First-principles data

Q: What does r2SCAN+rVV10 give for Sn3Se4 (tin selenide) (Pbam) (temperature: 300) (remark: without scattering by electrons)?
A: The average lattice thermal conductivity κ_L at 300 K without isotope scattering (Boltzmann transport equation, r2SCAN) is 1.11 W/m-K, the lattice thermal conductivity κ_a at 300 K from r2SCAN BTE calculations is 0.78 W/m-K and the κ_ph(300 K) parallel to b from the Peierls–Boltzmann equation at the r²SCAN level is 0.72 W/m-K.